First-principles data

* HfTaC2(110) [No. 129], slab thickness = 4.5 Å: r²SCAN electronic density of states near the Fermi level (within about 0.2 eV) 0.298 states/eV per atom
* CaPd4Bi2(100) [No. 136], slab thickness = 12.0 Å: HSE electronic density of states near the Fermi level (within about 0.2 eV) 0.463 states/eV per atom
* Ca3PdZn8(100) [No. 12], slab thickness = 8.7 Å: r2SCAN+D3(BJ)-ATM electronic density of states near the Fermi level (within about 0.2 eV) 0.470 states/eV per atom
* Mg3Y3Ir2Au, thin (10-10)-oriented layer, ~13 Å thick, indexed on the ordered crystal's axes: GGA-PBEsol electronic density of states near the Fermi level (within about 0.2 eV) 0.641 states/eV per atom
* CaMgY2 [P4/mmm], (110) surface, 5.3 Å film: GGA-PBEsol electronic density of states near the Fermi level (within about 0.2 eV) 1.343 states/eV per atom
* Nb3VTe8 [No. 166], freestanding sheet, 1L: r2SCAN+D3(BJ) (remark: not the ground state) electronic density of states near the Fermi level (within about 0.2 eV) 0.292 states/eV per atom, DOS spin polarization near EF 8.10 %, maximum spin magnetic moment on a single atom 2.013 μB
* Pt4Zn3Ga [I4/mmm]: r²SCAN electronic density of states near the Fermi level (within about 0.2 eV) 0.195 states/eV per atom
* Ti5In [Amm2]: HSE electronic density of states near the Fermi level (within about 0.2 eV) 0.670 states/eV per atom
* La2NiCuGe2(11-20) [No. 187], slab thickness = 6.2 Å: r²SCAN electronic density of states near the Fermi level (within about 0.2 eV) 0.798 states/eV per atom
* CoCu2Al4 [No. 8]: PBEsol+SOC electronic density of states near the Fermi level (within about 0.2 eV) 0.362 states/eV per atom
* MnNiSn(110) [No. 216], slab thickness = 4.1 Å: r2SCAN+rVV10 electronic density of states near the Fermi level (within about 0.2 eV) 0.705 states/eV per atom, maximum spin magnetic moment on a single atom 4.081 μB
* CrIr4 [No. 87]: MS1 electronic density of states near the Fermi level (within about 0.2 eV) 0.912 states/eV per atom
* AlB2-type TaB2(11-20) [No. 191], slab thickness = 7.7 Å: LDA electronic density of states near the Fermi level (within about 0.2 eV) 0.233 states/eV per atom
* AuAgIn4(101) [No. 123], slab thickness = 3.8 Å: r²SCAN electronic density of states near the Fermi level (within about 0.2 eV) 0.395 states/eV per atom
* Mg5Bi(10-10) [No. 189], slab thickness = 4.8 Å: GGA-PBEsol (remark: doubtful) electronic density of states near the Fermi level (within about 0.2 eV) 0.759 states/eV per atom
* Ti4Ru5Ga(110) [No. 123], slab thickness = 6.5 Å: HSE electronic density of states near the Fermi level (within about 0.2 eV) 0.493 states/eV per atom
* MnCoZn2 [No. 139]: SOGGA electronic density of states near the Fermi level (within about 0.2 eV) 0.484 states/eV per atom, ⟨vF⟩ 4.504 10⁵ m/s, DOS spin polarization near EF -29.99 %, maximum spin magnetic moment on a single atom 3.320 μB
* Ti6Bi2P, thin (10-10)-oriented layer, ~12 Å thick, indexed on the ordered crystal's axes: GGA-PBEsol (remark: doubtful: the average over energy may be far from the value at the Fermi level itself, and can even change the other way) electronic density of states near the Fermi level (within about 0.2 eV) 0.879 states/eV per atom
* PtPd5(100) [No. 12], slab thickness = 4.5 Å: r2SCAN+SOC electronic density of states near the Fermi level (within about 0.2 eV) 1.951 states/eV per atom
* SrMgAg2Zn2 [P-3m1], (11-20) surface, 9.0 Å film: HSE (remark: doubtful) electronic density of states near the Fermi level (within about 0.2 eV) 0.336 states/eV per atom
* Sc3RuAl3Sn2 [P-62m], (10-10) surface, 6.0 Å film: HISS electronic density of states near the Fermi level (within about 0.2 eV) 0.407 states/eV per atom
* Sr2MgNiIn6 [P-3m1], (10-10) surface, 17.9 Å film: BEEF-vdW (remark: doubtful) electronic density of states near the Fermi level (within about 0.2 eV) 0.545 states/eV per atom
* CaPt2AlSi(100) [No. 129], slab thickness = 12.4 Å: r2SCAN+SOC electronic density of states near the Fermi level (within about 0.2 eV) 0.456 states/eV per atom
* TiNbNi2Zn2(10-10) [No. 164], slab thickness = 14.7 Å: GGA-PBEsol electronic density of states near the Fermi level (within about 0.2 eV) 0.750 states/eV per atom
* LaIr2In2 [No. 139]: vdW-DF-cx electronic density of states near the Fermi level (within about 0.2 eV) 0.761 states/eV per atom
* Ir3CuAl4(110) [No. 123], slab thickness = 6.3 Å: GGA-PBEsol electronic density of states near the Fermi level (within about 0.2 eV) 0.500 states/eV per atom
* ZrCr2Al4(101) [No. 139], slab thickness = 11.8 Å: HSE electronic density of states near the Fermi level (within about 0.2 eV) 0.315 states/eV per atom
* Ti5Cu(100) [No. 65], slab thickness = 8.0 Å: HSE12 electronic density of states near the Fermi level (within about 0.2 eV) 0.666 states/eV per atom
* Ta2V2CN3 [No. 156]: HSE12 electronic density of states near the Fermi level (within about 0.2 eV) 0.347 states/eV per atom
* Ni5Ga4Al(110) [No. 123], slab thickness = 8.2 Å: HSE (remark: doubtful) electronic density of states near the Fermi level (within about 0.2 eV) 0.395 states/eV per atom
* Pd4Ni2Ge2Si(010) [No. 38], slab thickness = 10.9 Å: GGA-PBEsol electronic density of states near the Fermi level (within about 0.2 eV) 0.394 states/eV per atom
* Pd5S2(001) [No. 15], slab thickness = 5.3 Å: r²SCAN electronic density of states near the Fermi level (within about 0.2 eV) 0.601 states/eV per atom